[DFT (PBE)] HfSi2O6 (space group C2), +1.6% biaxial strain in the (001) plane, other dimensions held: strain-induced change in total energy = 1.496 meV atom⁻¹, mean biaxial stress (tension positive) = 1.258 GPa
[DFT (r2SCAN)] Zr2Ti2NbN5 (space group Immm, No. 71), ε_biax = +1.5% in the (100) plane (remark: doubtful): strain-induced change in total energy = 7.631 meV atom⁻¹
[PET-OMAD-S+D3(BJ) (machine-learned potential)] ordered Sn0.5Ge0.5Sb2Te4 (space group Cm, No. 8), biaxially strained by -1.5% in the (100) plane, cell otherwise fixed: strain-induced change in total energy = 4.158 meV atom⁻¹, mean biaxial stress (tension positive) = -1.596 GPa
[rigid-ion Morse (force field)] Ba2SrTi3O9 (space group P4mm, No. 99), ε_biax = +1.6% in the (001) plane: strain-induced change in total energy = 4.271 meV atom⁻¹, mean biaxial stress (tension positive) = 3.323 GPa
[PBE+D3(BJ)] WMoS2Se2 (space group P3m1), +1% uniaxial strain along [11-20]: strain-induced change in total energy = 1.129 meV atom⁻¹, uniaxial stress (+ tensile, − compressive) = 2.011 GPa
[MACE-MPA-0 (machine-learned potential)] InGa3N4 (space group P3m1), -2.4% uniaxial strain along [0001]: strain-induced change in total energy = 6.585 meV atom⁻¹, uniaxial stress (+ tensile, − compressive) = -6.826 GPa
[DFT (PBE)] ScZnInO4 (space group R3m, No. 160), biaxially strained by +2% in the (0001) plane, cell otherwise fixed: strain-induced change in total energy = 10.76 meV atom⁻¹, mean biaxial stress (tension positive) = 6.622 GPa
[Tersoff (force field)] ordered Ge0.1Si0.9 (space group Cm, No. 8), under uniaxial strain of -1% in the [010] direction: strain-induced change in total energy = 0.861 meV atom⁻¹, uniaxial stress (+ tensile, − compressive) = -1.363 GPa